Calculated properties

Within r²SCAN, a complex of substitutional C on the As site and substitutional C on the As site in cubic BAs (F-43m, #216) (charge 0, Cs symmetry, local vibrational mode: the 8th highest of 12 found about its light atoms, in a phonon gap) (remark: its lab check passed, but had no case like this; the structure may be metastable in r2SCAN; a nearby empty level may soften the modes too much; further local modes may be missing) is found to have a ¹²C→¹³C isotope shift of the harmonic frequency with both defect C atoms substituted of -6.0 cm-1.
Si on In's site next to interstitial O in bixbyite In2O3 (Ia-3) (charge +1, C1 symmetry, local vibrational mode: the 4th highest of 5 found about its light atoms) was studied in r²SCAN (remark: its lab check passed, but had no case like this), where its isotopic shift Δν in the harmonic approximation (³⁰Si relative to ²⁸Si at the Si atom of the defect) equals -4.1 cm-1, its harmonic ¹⁶O → ¹⁸O isotope shift for the defect O atom equals -3.8 cm-1 and its harmonic isotopic shift on replacing ¹⁶O with ¹⁸O at a site 1.76 Å from the defect's Si equals -11.7 cm-1.
Within r²SCAN, Sc on Ga's site next to interstitial N in wurtzite GaN (P63mc) (charge -1, C1 symmetry, local vibrational mode: the highest of 5, an asymmetric N-N-Ga stretch) (remark: the structure may be metastable in r2SCAN) is found to have an isotopic shift in harmonic frequency on replacing the defect's ¹⁴N with ¹⁵N of -24.0 cm-1 and a Δω_harm (¹⁴N → ¹⁵N, one N at 1.45 Å from the defect N) of -11.1 cm-1.
Within r²SCAN, Cd on In's site next to N on P's site in zinc-blende InP (F-43m) (charge -1, C3v symmetry, local vibrational mode: the highest of 2, 2-fold degenerate) is found to have an isotopic shift in harmonic frequency on replacing the defect's ¹⁴N with ¹⁵N of -15.2 cm-1.